{"compound": "loss of O⁻ from TiOF2 on gas-phase electron attachment to leave neutral TiF2", "method": "r²SCAN-D4//ωB97X-D3(BJ)", "remark": "not checked against measurements", "thermodynamic threshold energy at 0 K [eV]": 5.47}
{"compound": "Cd3In", "space_group": "Pm-3m", "method": "r²SCAN + SOC", "remark": "not checked against measurements; the lattice has imaginary phonons at 295 K in one or more functionals", "total Fermi surface area, summed over both spins [Å⁻²]": 35.3, "⟨vF⟩ [×10⁵ m/s]": 15.7, "density of states at the Fermi level [states/(eV atom)]": 0.325}
{"compound": "fcc Rh Σ7(321)[-111] symmetric tilt GB with Cl solute", "system": "with 1.23 solute atoms per square nanometre", "method": "RPBE", "remark": "the same calculation in r2SCAN missed its lab check", "segregation energy at the most favorable segregation site, referenced to the lowest-energy bulk Rh site (negative means segregation is favorable) [eV]": -1.46}
{"compound": "diamond cubic Si", "space_group": "Fd-3m", "system": "interstitial Fe next to interstitial H, net spin 3 μB at charge +2 and 2 μB at charge +1, in a metastable form at charge +2", "method": "r2SCAN", "remark": "one charge would lose its carrier to a band; such values missed their lab check", "effective mode energy in charge state +2, one-dimensional +2/+1 configuration coordinate [meV]": 19, "energy released on relaxing charge state +1 from the equilibrium geometry of charge state +2 to its own [eV]": 0.10, "Huang-Rhys parameter for charge state +1, from the relaxed geometry of charge state +2": 4.3, "effective mode energy in charge state +1, one-dimensional +2/+1 configuration coordinate [meV]": 23}
{"compound": "gas-phase reaction Al(CH3CH(CH3)O)(CH3)2 + Si(OH)2(OSiH3)2 → Al(OSi(OH)(OSiH3)2)(CH3CH(CH3)O)(CH3) + CH4", "system": "second reactant: a molecular model of a geminal silanol; surface modeled: silica", "method": "ωB97X-D3(BJ)", "S(TS) − S(separated reactants) at 298 K and 1 bar on the singlet spin surface [J/(mol K)]": -245.0, "ZPE(TS) − ΣZPE(isolated reactants) for the singlet path [kJ/mol]": 1.3}
{"compound": "a-In–Ga–Zn–O with cation ratio In:Ga:Zn = 1:2:1", "system": "In atom (with a share of the trapped electrons; neighbours O at 2.11, 2.19, 2.34 and 2.43 Å; H at 2.22 Å; nearest metal Ga at 2.60 Å; 2.13 Å from the defect) at an O vacancy holding one H (charge -1; as H on metal; the missing O was bonded to 1 In, 1 Ga and 1 Zn; nearest metals Ga at 1.7 Å, In at 2.1 Å, Zn at 2.5 Å, Ga at 2.9 Å and Ga at 3.1 Å)", "method": "r2SCAN", "remark": "a learned potential made the glass; it may ionize in a larger cell; metals trap two of the electrons, and in HSE06 such forms are almost never as stable as charge +1", "excess s-electron population in the atomic sphere over that of the same atom in the absence of the defect": 0.14}
{"compound": "gas-phase dissociation BMe(OEt) → BMe + OEt", "method": "CCSD(T)//ωB97X-D3(BJ)", "remark": "not checked against measurements; a structure keeps a stray imaginary mode", "bond dissociation energy (BDE) at 0 K [eV]": 4.59}
{"compound": "a-In–Ga–Zn–O with cation ratio In:Ga:Zn = 4:2:3", "system": "O atom (bonded to 4 In at 2.18 to 2.31 Å), non-defective cell, melt-quench realization 3", "method": "r2SCAN", "remark": "such values missed their lab check; a learned potential made the glass", "¹⁷O C_Q [MHz]": -2.30, "electric field gradient asymmetry parameter": 0.59}
{"compound": "amorphous InGaZnO4 quenched at 3 K/ps", "system": "Ga atom (neighbours O at 1.82, 1.85 and 1.90 Å; nearest metal Ga at 3.11 Å; 1.86 Å from the defect) with the most spin in its sphere at an O vacancy (charge +1; the missing O was bonded to 1 Ga and 3 Zn; nearest metals Ga at 1.9 Å, Zn at 2.1 Å, Zn at 2.8 Å, Zn at 3.1 Å and Ga at 3.3 Å)", "method": "HSE06 on r²SCAN geometries", "remark": "not checked against measurements; a learned potential made the glass; it may ionize in a larger cell; this method's Ga and In couplings were 30 to 70% too small in two measured radicals; the isotropic part lacks core polarization; this form is never the stable one in HSE06", "⁶⁹Ga Fermi-contact hyperfine constant [MHz]": 2235, "⁶⁹Ga hyperfine tensor principal component with the smallest absolute value [MHz]": 2159, "intermediate-magnitude ⁶⁹Ga A-tensor principal component [MHz]": 2161, "⁶⁹Ga HFC tensor principal value of greatest magnitude [MHz]": 2384}
{"compound": "H3PO4-promoted Si–O bond cleavage by water in the tin silicate cluster Si(OH)3-OSn(OH)3 in aqueous solution", "system": "1 M etchant, 3 more waters treated explicitly, associative channel", "method": "r²SCAN-D4/SMD//B3LYP-D4", "remark": "this method missed its lab check; includes the metal's uptake of water; the metal may hold too few waters; forms with a further bridge, which can be much lower, were left out", "Gibbs free energy of the fourth transition state (Si-O bond cleavage) relative to the separated reactants at 25 °C [kJ/mol]": -1.7, "product-complex free energy at 25 °C, referenced to the free reactants [kJ/mol]": -66.6}
{"compound": "Hf5Pd9P7", "space_group": "Amm2", "system": "r2SCAN-optimized geometry with lattice parameters a < c < b", "method": "LAK", "ρ₀λ product along a (constant mean free path approximation) [×10⁻¹⁶ Ω m²]": 42.6, "ρ₀λ product along b (constant mean free path approximation) [×10⁻¹⁶ Ω m²]": 100, "ρ₀λ product along c (constant mean free path approximation) [×10⁻¹⁶ Ω m²]": 43.9, "product of bulk resistivity and electron mean free path ρ0λ (constant λ, conductivity averaged over directions) [×10⁻¹⁶ Ω m²]": 53.3}
{"compound": "gas-phase dissociative electron attachment e⁻ + Hf(MeCp)Me(OMe) → Hf(MeCp)(OMe) + CH3⁻", "method": "B2GP-PLYP-D3(BJ)//ωB97X-D3(BJ)", "remark": "not checked against measurements", "thermodynamic threshold energy at 0 K [eV]": 3.15}
{"compound": "tantalum hemicarbide", "space_group": "P-3m1", "system": "diffusion of interstitial silicon", "method": "optB86b-vdW on r²SCAN geometries", "remark": "not checked against measurements", "Em along [001] [eV]": 3.53, "upper bound on the migration barrier for three-dimensional diffusion [eV]": 3.54, "formation energy of the highest transition state for Si migration, referenced to bulk Si [eV]": 7.11, "true interstitial energy above the ground-state configuration on a host lattice site [eV]": 0.23, "migration barrier for purely interstitial diffusion, without occupying a host lattice site [eV]": 3.32}
{"compound": "amorphous Al2O3 with 7.2 OH per 100 Å² of surface", "system": "reaction C6H6N* + H* → aniline at a full inhibitor layer of aniline (bound by aniline + OH* → C6H6N* + H2O; 4.5 per nm²), A = 1.11 nm² per cell", "method": "transition-state theory on optB88-vdW//r²SCAN+rVV10", "remark": "r2SCAN+rVV10 missed its lab check on layers' densities and losses; one patch of a glass that a learned potential made; the loss may only thin the layer; the slab has a lower form", "log10 of the site-normalised net rate (s⁻¹) at 150 °C, parallel reactions not considered": -1.5, "log10 of the site-normalised net rate (s⁻¹) at 250 °C, parallel reactions not considered": 2.4, "log10 of the site-normalised net rate (s⁻¹) at 350 °C, parallel reactions not considered": 5.0, "log10 of the site-normalised net rate (s⁻¹) at 450 °C, parallel reactions not considered": 6.9}
{"compound": "gas-phase reaction BHEt2 → BEt2 + H", "method": "a collision-limit estimate on ωB97M(2)//PBE0-D3(BJ)", "remark": "not checked against measurements", "log10 of the upper-bound first-order rate constant (s⁻¹) in the high-pressure limit at 200 °C": -31.2, "log10 of the upper-bound first-order rate constant (s⁻¹) in the high-pressure limit at 300 °C": -22.8, "log10 of the upper-bound first-order rate constant (s⁻¹) in the high-pressure limit at 400 °C": -16.9}
{"compound": "the gas-phase dissociative ionization e⁻ + AlCl(OtBu) → AlCl⁺ + OtBu + 2 e⁻", "method": "r²SCAN-D4//ωB97X-D3(BJ)", "remark": "not checked against measurements", "thermodynamic threshold energy at 0 K [eV]": 12.02}
{"compound": "a-Nb2O5", "system": "reaction Nb-O + H2O → Nb-OH + H-O of one molecule with one Nb-O bond, site selected as typical, Nb–O distance 2.05 Å, first shell of 7 O for the attacked Nb and 2 Nb for the leaving O, Nb–O–Nb = 110°", "method": "rev-vdW-DF2 on r²SCAN+rVV10 geometries", "remark": "the same calculation in r2SCAN+rVV10 missed its lab check on reaction energies; a learned potential made the glass; other bonds change too; the search is unsure in glasses with a metal; the attacked bond doesn't fully break", "reaction energy relative to the gas-phase molecule and the pristine glass (negative = exothermic) [eV]": -0.23}
{"compound": "ruthenium aluminide", "space_group": "Pm-3m", "system": "He bound to the Ru vacancy, He with 8 Al and 6 Ru neighbors", "method": "r2SCAN", "shortest He-Al interatomic distance [Å]": 2.64, "shortest He-Ru interatomic distance [Å]": 3.00, "off-center displacement of He from the vacancy at the nearest ideal Ru site [Å]": 0.00}
{"compound": "t-phase Hf0.5Zr0.5O2 (space group P42/nmc) with 6.25 cation% Ti", "system": "on a (001) polar-phase template at +1% epitaxial strain, in its own energetically favored orientation, one Hf15Zr15Ti2O64 quasirandom configuration", "method": "LDA", "remark": "the same calculation in r2SCAN+rVV10 missed its lab check; the tetragonal cell is distorted, and is tetragonal only on average", "average low-frequency dielectric constant at constant strain": 33.4, "zero-frequency out-of-plane permittivity, strain-clamped, with in-plane fourfold axis": 42.2, "minimum principal static dielectric constant (clamped, constant strain)": 19.2, "middle eigenvalue of the static dielectric tensor at fixed strain": 37.1, "largest principal low-frequency dielectric constant, clamped (fixed strain)": 43.7}
{"compound": "individual W atom on an uncovered ZrN(100) substrate", "method": "r²SCAN+rVV10", "remark": "the program warned about an electronic state", "nearest-neighbour distance to N at the preferred adsorption site [Å]": 1.94, "height above the topmost atom of the clean surface at the most stable adsorption site [Å]": 1.72, "Bader partial charge at the energetically preferred site [e]": -0.57, "magnitude of the Hirshfeld atomic spin population N↑ − N↓ of the adatom at the minimum-energy site [Bohr magnetons]": 0.00}
{"compound": "step in which adsorbed Al(CH3)2Cl2 and adsorbed ScCl2 react to give adsorbed Al(CH3)Cl2 and adsorbed Sc(CH3)Cl2 on Al/Sc-terminated Al3Sc(111)", "method": "r²SCAN+rVV10//rev-vdW-DF2", "remark": "the same calculation in rev-vdW-DF2 missed its lab check; the saddle is only one stage's, and another may be higher; DFT didn't follow the whole path", "reaction barrier referenced to the separately adsorbed reactants [eV]": 0.94}
{"compound": "Sc2Pt", "space_group": "Pnma", "system": "crystal structure from r2SCAN, cell edges b, a, c in order of increasing length", "method": "r²SCAN + Boltzmann transport with a constant mean free path", "remark": "this method missed its lab check; the bands' parts of the mean Hall coefficient nearly cancel, so unequal scattering could change even its sign; so anisotropic that a polycrystal's value can lie far from the mean", "ordinary RH at 295 K (H ∥ a, low-field limit, negative if electron-like) [×10⁻¹⁰ m³/C]": -2.33, "low-field ordinary Hall constant at 295 K for a field applied along the b direction (positive if hole-like) [×10⁻¹⁰ m³/C]": 0.774, "295 K low-field ordinary Hall coefficient (B along c, electrons negative, holes positive) [×10⁻¹⁰ m³/C]": 2.94, "ordinary RH at 295 K (low-field limit, directional average, negative if electron-like) [×10⁻¹⁰ m³/C]": 0.458}
{"compound": "α-cristobalite SiO2(101) with 4.9 single silanols per nm²", "system": "Cl atom (in C2H5Cl3Mo; bonded to Mo; accepting an H bond from O) of the adsorbed product of the step O-MoCl4* + BEt3 → O-MoEtCl3* + BEt2Cl (earlier: MoCl5 binds at O-H and loses Cl as HCl), coverage 0.61 per nm²", "method": "r²SCAN ΔSCF on r²SCAN+rVV10 geometries", "remark": "not checked against measurements; the product may have lower forms", "Cl 2p3/2 binding energy shift relative to Cl bonded to H in gas-phase HCl [eV]": -2.17, "Cl 2p3/2 BE shift, initial-state part (reference: Cl bonded to H in gas-phase HCl) [eV]": 0.30, "final-state relaxation contribution to the Cl 2p3/2 chemical shift from chlorine bonded to hydrogen in the free HCl molecule [eV]": -2.47}
{"compound": "Ta(110)-supported Sb3 cluster", "system": "most stable configuration found, no reaction with the surface", "method": "PBEsol", "remark": "the same calculation in r2SCAN+rVV10 missed its lab check", "energy released per atom when isolated adatoms aggregate into the cluster (positive if exothermic) [eV]": 0.03, "detachment energy of one atom to an isolated adatom [eV]": 0.06, "cluster binding energy per atom with respect to atoms in vacuum (> 0 if bound) [eV]": 4.84}
{"compound": "electron attachment to an isolated AsO(OH) molecule with dissociation into neutral AsO and the OH⁻ anion", "method": "ωB97M-V//ωB97X-D3(BJ)", "remark": "not checked against measurements", "thermodynamic threshold energy at 0 K [eV]": 2.24}
{"compound": "P21/c Hf0.5Zr0.5O2 with 6.25% of the cations replaced by Si", "system": "on a (111) polar-phase template at -1% epitaxial strain, in its own energetically favored orientation, one Hf15Zr15Si2O64 quasirandom configuration", "method": "PBEsol", "remark": "not checked against measurements; the monoclinic phase is strongly distorted", "energy relative to the polar o-phase (Pca2_1) film [meV per formula unit]": -8.8}
{"compound": "surface step SiH2OC(CH3)(CHC(CH3)(O))* → SiHOC(CH3)(CHC(CH3)(O))* + H* on the Mo(321) surface", "method": "optB88-vdW//rev-vdW-DF2", "remark": "not checked against measurements", "reaction energy at infinite separation of the adsorbed species [eV]": -0.49}
{"compound": "the reaction H2O* → OH* + H* on Si-terminated CoSi2(111) precovered with 16.1 Si per nm²", "system": "1.12 nm² cell", "method": "harmonic transition-state theory on rev-vdW-DF2", "remark": "this method missed its lab check on clean surfaces' barriers", "base-10 logarithm of the forward reaction rate constant in s⁻¹ at 200 °C": 9.0, "base-10 logarithm of the forward reaction rate constant in s⁻¹ at 300 °C": 9.2, "base-10 logarithm of the forward reaction rate constant in s⁻¹ at 400 °C": 9.3, "lg(k_rev/s⁻¹) at 300 °C, site-normalised, unit coverages": -0.8, "log10 of the fraction of gas-phase collisions with the surface that lead to reaction at 300 °C": -3.3}
{"compound": "reaction Ru(C2H5)Cp(CO)2(g) + 5 NH3(g) → Ru(s) + C2H4(g) + 5 HCN(g) + 2 CO(g) + 8 H2(g)", "method": "ωB97M-V with measured sublimation enthalpies", "remark": "this method missed its lab check", "enthalpy of reaction at 298 K [eV]": 9.96}
{"compound": "gas-phase electron-impact dissociative ionization e + ZrCl2(OH)2 → ZrCl(OH)2⁺ + Cl + 2e", "method": "ωB97M-V//ωB97X-D3(BJ)", "remark": "not checked against measurements", "thermodynamic threshold energy at 0 K [eV]": 11.92}
{"compound": "single gas-phase pair of neutral Mg and Cs atoms", "system": "lowest electronic state obtained, classical binary collision, repulsive part of the potential only, energy in the centre-of-mass frame", "method": "scalar-relativistic r²SCAN", "remark": "not checked against measurements", "diffusion cross-section Q⁽¹⁾ at E = 100 eV [Å²]": 4.35, "diffusion cross-section Q⁽¹⁾ at E = 300 eV [Å²]": 2.40, "diffusion cross-section Q⁽¹⁾ at E = 1000 eV [Å²]": 1.19, "diffusion cross-section Q⁽¹⁾ at E = 3000 eV [Å²]": 0.557}
{"compound": "Co(0001) with a top layer of composition Co0.75Pd0.25", "method": "RPBE", "remark": "the added element's arrangement is assumed", "vacuum work function [eV]": 4.8}